First-principles data

the gas-phase dissociation Si(vinyl)Cl2 → Si(vinyl)Cl + Cl; ωB97M-V//ωB97X-D3(BJ) (remark: not checked against measurements); bond dissociation energy at 0 K 3.12 eV
clean Si(001)-(2×1) surface, reaction GeH2(g) → GeH2* (addition to dangling bonds; the Ge atom bridges the two sites) at the two atoms of one dimer (bare Si and bare Si), surface cell area 2.36 nm²; r²SCAN+rVV10 (remark: not checked against measurements); reaction energy (from the separated reactants to the product) -3.11 eV
the reaction OSiO* → SiO* + O* on Mo(110); harmonic transition-state theory on r²SCAN+rVV10//rev-vdW-DF2 (remark: the same calculation in rev-vdW-DF2 missed its lab check on barriers); log10 of the forward rate constant in s⁻¹ (200 °C) 10.7; log10 of the forward rate constant in s⁻¹ (300 °C) 11.1; log10 of the forward rate constant in s⁻¹ (400 °C) 11.4; log10 of the backward rate constant in s⁻¹ (300 °C, per site at unit coverages) 5.4
pristine W(110), reaction EtSH → SEt* + H* (by S-H scission; EtSH = ethanethiol), 1.13 nm² supercell, gas pressure 10 Pa; transition-state theory on rev-vdW-DF2//r²SCAN+rVV10 (remark: this method missed its lab check on sticking probabilities; an upper limit; no saddle was found); log10 of the net rate per site in s⁻¹, ignoring competing reactions (150 °C) 4.5; log10 of the net rate per site in s⁻¹, ignoring competing reactions (250 °C) 4.5; log10 of the net rate per site in s⁻¹, ignoring competing reactions (350 °C) 4.4; log10 of the net rate per site in s⁻¹, ignoring competing reactions (450 °C) 4.4
OH-terminated amorphous SiO2 (4.1 OH nm⁻²), Cl atom (in ClHHfO; bonded to Hf; accepting an H bond from O) of the adsorbed product of the step (O)2HfCl2* + H2O → (O)2HfCl(OH)* + HCl (earlier: HfCl4 binds at O-H and loses Cl as HCl, then the grafted group loses Cl as HCl to another O-H), coverage 0.69 × 10¹⁴ cm⁻²; HSE06 ΔSCF on r²SCAN+rVV10 geometries (remark: its lab check passed, but had no case like this; one small patch, and a learned potential made the glass; the surface is metastable, as it has a lower form; the product may have lower forms); core-level Cl 2p3/2 binding energy (from the vacuum level of the adsorbate-free surface, calibrated to one measured line) 205.08 eV
aqueous-phase deprotonation reaction [FeCl(H2O)5]²⁺ → [FeCl(OH)(H2O)4]⁺ + H⁺; PBE0-D3(BJ)/SMD//B3LYP-D4 with 12 explicit outer waters (remark: the same calculation in ωB97M-V/SMD missed its lab check; the method's mean absolute error on like measurements is 2.2 log units); pKa at 25 °C 3.5
pristine Ru(0001), bis(2,4-dimethylpentadienyl)ruthenium adsorbed on a full inhibitor layer of acetic acid (bound by AcOH → C2H3O2* + ½ H2; 7.6 per nm²), less one molecule per cell,, 1.57 nm² supercell, gas pressure 10 Pa; transition-state theory on r²SCAN+rVV10 (remark: not checked against measurements; with estimated vibrations); log10 of the equilibrium fractional coverage by the intact molecule, ignoring reactions (250 °C) -10.1
non-crystalline InGaZnO4 formed by cooling at 3 kelvin per picosecond, O atom (bonded to 2 In, 1 Ga and 1 Zn; to 1 In, 1 Ga and 1 Zn without the defect; 2.85 Å from the defect) at interstitial H (charge -1; as H on metal; nearest metals Zn at 1.6 Å, Zn at 1.8 Å, Ga at 3.0 Å, Zn at 3.4 Å and Zn at 3.4 Å); LAK on r²SCAN geometries (remark: such values missed their lab check; a learned potential made the glass; usually not the lowest form at this charge; includes a lasting rearrangement of the glass); quadrupole coupling C_Q of ¹⁷O 2.22 MHz
Ir(111) with a quarter monolayer of O adsorbed at fcc hollows in a (2×2) pattern, F atom (bonded to Ir of the surface) of reacted CF (split into CO (with O from the slab, on Ir) and F (on Ir)), coverage 0.98 × 10¹⁴ cm⁻²; r²SCAN+rVV10 (remark: other products may be lower); bond length F-Ir (to the surface) 1.96 Å; height above the adsorbate-free surface's top heavy atom 0.7 Å
monoclinic hafnium dioxide (P21/c), O vacancy complexed with a C substitutional on O, charge -1, spin 1/2, on the O site with 4 Hf at a mean 2.20 Å and the O site with 3 Hf at a mean 2.08 Å, about C1 symmetry, nucleus: O with 4 Hf at 2.10 to 2.26 Å, 2.1 Å from the atom with the most spin; r²SCAN on HSE06 geometries (remark: in a test radical the isotropic part was over 25% off the all-electron value); isotropic ¹⁷O hyperfine coupling a -9.04 MHz; axial ¹⁷O hyperfine coupling b (A∥ = a + 2b) -1.78 MHz
boron arsenide (F-43m), tensile loading in the [100] direction, uniaxial stress state; DFT-PBEsol; true tensile stress (at 15% tensile strain) 34.9 GPa; true tensile stress (at 17.5% tensile strain) 39.5 GPa; true tensile stress (at 20% tensile strain) 43.4 GPa; true tensile stress (at 22.5% tensile strain) 46.6 GPa; true tensile stress (at 25% tensile strain) 48.7 GPa; true tensile stress (at 27.5% tensile strain) 50.0 GPa
platinum (Fm-3m), freestanding NW (wire axis ∥ [110], D = 0.46 nm), 3 atoms per period; DFT-PBEsol (remark: functionals differ widely on its moments; its moments gain little, and may vanish with more k-points); largest atomic magnetic moment 0.29 μB; lowest atomic magnetic moment (negative if opposed to the largest) 0.16 μB; net sum of the atomic magnetic moments (per 3-atom cell) 0.74 μB
dissociative electron ionisation of an isolated MoBr(CO)2 molecule into MoBr(CO)⁺, neutral CO and 2 outgoing electrons; ωB97M-V//ωB97X-D3(BJ) (remark: not checked against measurements; a ground state's spin is unsure); thermochemical threshold energy at 0 K 9.05 eV
Si-terminated TiSi(210) slab with SiHI2 adsorbed (bulk axes b < c < a); rev-vdW-DF2 (remark: a bond is so stretched that an adsorbate may be little more than its pieces; some starts fell apart, so it may be short-lived); net Bader charge on the adsorbate -0.76 e; work function change on adsorption (one adsorbate per 0.97 nm²) 0.28 eV; highest harmonic wavenumber of the adsorbate 1584 cm-1
amorphous In-Ga-Zn-O (In:Ga:Zn = 4:2:3), Zn atom (bonded to 4 O at 1.89 to 2.11 Å), sample 3, generated by quenching, no defect introduced; HSE06 on r²SCAN geometries (remark: such values missed their lab check; a learned potential made the glass; the sign means little, as η is near 1); quadrupole coupling C_Q of ⁶⁷Zn -26.2 MHz
gas-phase ion-pair formation e⁻ + SiMe3(OH) → SiMe3⁺ + OH⁻ + e⁻; CCSD(T)//ωB97X-D3(BJ) (remark: not checked against measurements); thermochemical threshold energy at 0 K 10.10 eV
wurtzite gallium(III) nitride, Ga vacancy complexed with a Sc substitutional on Ga, total magnetic moment 3 μB for q = 0 and 2 μB for q = -1; HISS + one-dimensional multiphonon theory with HSE06 coupling (remark: the spin is unsure; from an extrapolated curve; other routes probably dominate; such values missed their lab check badly, and real capture can be far faster); direct multiphonon capture cross-section at 300 K (hole capture at charge -1) 3.4e-18 cm²
attack of HF2⁻ in water that breaks the Si-Si bond (SiH2-SiH2) of cyclic SiH2(SiH2)3 (an a-Si cluster model), 1 M etchant, 3 more waters treated explicitly, associative channel; LC-ωPBE-D3(BJ)/SMD//B3LYP-D4 (remark: this method missed its lab check; the change with temperature is unreliable); log10 of the Eyring rate per bond in s⁻¹ (80 °C, 1 mol/L of etchant) 0.9
gaseous LaEtCl2⁺, doublet, cation of: dichloro(ethyl)lanthanum; ωB97X-D3(BJ); Hirshfeld charge on the La atom 1.11 e; Hirshfeld charge on the ethyl ligand 0.35 e; Hirshfeld charge on each Cl atom -0.23 e; Hirshfeld spin population on the La atom 0.14; Hirshfeld spin population on the ethyl ligand 0.85; Hirshfeld spin population on each Cl atom 0.01
rhombohedral aluminum trifluoride, interstitial Zn atom, best-case growth conditions for incorporation, μ_Zn = 0 eV with the elemental standard state as zero; r²SCAN with HSE06 band edges (remark: a lower state may be missing; not checked against measurements); formation energy with Fermi level at valence band top (charge +1) -2.29 eV; formation energy with Fermi level at valence band top (charge 0) 5.00 eV
zinc-blende GaAs (F-43m), Cu on Ga's site, in its lowest form at each charge; DFT-r2SCAN; lowest principal value of the elastic dipole (positive if it expands the crystal) (charge 0) -4.7 eV; middle principal value of the elastic dipole (positive if it expands the crystal) (charge 0) -3.9 eV; highest principal value of the elastic dipole (positive if it expands the crystal) (charge 0) 1.3 eV
V_O defect in amorphous In-Ga-Zn oxide, In/Ga/Zn = 4/1/1, 174-atom model no. 1; DD-PBE0 (remark: a learned potential made the glass; not checked against measurements; corrected for the glass's own relaxation); transition level below conduction band (+2/0, between each charge's most stable site) -0.31 eV
amorphous Al2O3 with 7.2 OH per nm², reaction HfI4 → HfI3* + I*, 1.11 nm² cell; r²SCAN+rVV10 (remark: this method missed its lab check on barriers; one patch of a glass that a learned potential made; other bonds change too; the slab has a lower form); transition-state energy (relative to the separated reactants) -2.10 eV
diamond (carbon), Cr on a lattice site, neutral defect with 2 unpaired electrons, concentration 1 × 10²⁰ cm⁻³; PBEsol (partly with r²SCAN force constants) + T-matrix and Boltzmann transport (remark: the same calculation in r2SCAN missed its lab check; leaves out scattering by the defect's spin or reorientation; from a small supercell, whose images affect the defect strongly); mean phonon-defect scattering rate from the force-constant change alone (4 THz) 0.54 ns⁻¹; mean phonon-defect scattering rate from the force-constant change alone (6 THz) 3.2 ns⁻¹; mean phonon-defect scattering rate from the force-constant change alone (8 THz) 15 ns⁻¹; mean phonon-defect scattering rate from the force-constant change alone (12 THz) 310 ns⁻¹; mean phonon-defect scattering rate from the force-constant change alone (16 THz) 170 ns⁻¹; mean phonon-defect scattering rate from the force-constant change alone (24 THz) 100 ns⁻¹